Calculated properties

Task: estimate the MGGAC result for antiperovskite MgCo3C (Pm-3m).
Answer: electronic DOS in a window of about ±0.4 eV centered on the Fermi energy 0.648 states/eV per atom, electron spin polarization in an energy window around E_F -56.77 % and maximum local spin moment 1.590 Bohr magnetons

Task: estimate the PBEsol result for Ti11Sb5 (C2).
Answer: electronic DOS in a window of about ±0.4 eV centered on the Fermi energy 1.065 states/eV per atom

Q: What does HSE06 give for YSi (P21/m)?
A: The electronic DOS in a window of about ±0.4 eV centered on the Fermi energy is 0.422 states/eV per atom, the G_H is 73.33 GPa, the E_Hill is 174.9 GPa, the Poisson's ratio from the Hill-averaged bulk and shear moduli is 0.193, the polycrystalline P-wave velocity is 6.535 km s⁻¹ and the transverse sound velocity v_t of the polycrystalline aggregate is 4.033 km s⁻¹.

Q: What does r2SCAN give for a neutral Cu-on-Pt antisite in PtPd6Cu (P4/mmm) (32-atom cell)?
A: The electronic DOS in a window of about ±0.4 eV centered on the Fermi energy is 1.330 states/eV per atom.

Q: What does AM05 give for a Rh substitutional on Ir (site 2 of 3) in PtIr5W2 (Amm2) (1 of 20 replaced)?
A: The electronic DOS in a window of about ±0.4 eV centered on the Fermi energy is 0.680 states/eV per atom.

Q: What does PBEsol give for a neutral Nb-on-Zr antisite defect (site 2 of 2) in NbTi2Zr2N5 (R3m) (40-atom supercell) (remark: doubtful: the cells may differ in a second way, such as a distortion that only some of them made, so their differences needn't come from the stated change)?
A: The electronic DOS in a window of about ±0.4 eV centered on the Fermi energy is 0.387 states/eV per atom.

Q: What does r2SCAN give for a Fe substitutional on Ni (site 3 of 4) in GaNi9Sc2 (P4/mmm) (1 of 36 replaced)?
A: The electronic DOS in a window of about ±0.4 eV centered on the Fermi energy is 0.599 states/eV per atom, the electron spin polarization in an energy window around E_F is -54.29 %, the total spin moment per cell is 10.62 Bohr magnetons and the maximum local spin moment is 3.022 Bohr magnetons.

Q: What does optB88-vdW give for AlNiCoNb (F-43m)?
A: The electronic DOS in a window of about ±0.4 eV centered on the Fermi energy is 0.923 states/eV per atom, the electron spin polarization in an energy window around E_F is -15.05 % and the maximum local spin moment is 0.434 Bohr magnetons.

Q: What does HSE06 give for a Zr substitutional on Ta (site 1 of 2) in V2Ta3CN4 (P-6m2) (1 of 12 replaced)?
A: The electronic DOS in a window of about ±0.4 eV centered on the Fermi energy is 0.333 states/eV per atom.

Task: estimate the SCAN+rVV10 result for RuMoTaTi (F-43m).
Answer: electronic DOS in a window of about ±0.4 eV centered on the Fermi energy 0.658 states/eV per atom

Q: What does HSE06 give for a Mg substitutional on Cu in infinite-layer CuCaO2 (x_Mg = 12.5%)?
A: The electronic DOS in a window of about ±0.4 eV centered on the Fermi energy is 0.130 states/eV per atom.

Q: What does PBEsol give for a neutral Mn-on-Pt antisite defect in ZnPtCoMn (F-43m) (32-atom supercell)?
A: The electronic DOS in a window of about ±0.4 eV centered on the Fermi energy is 0.734 states/eV per atom, the electron spin polarization in an energy window around E_F is 21.66 %, the total spin moment per cell is 36.97 Bohr magnetons and the maximum local spin moment is 3.128 Bohr magnetons.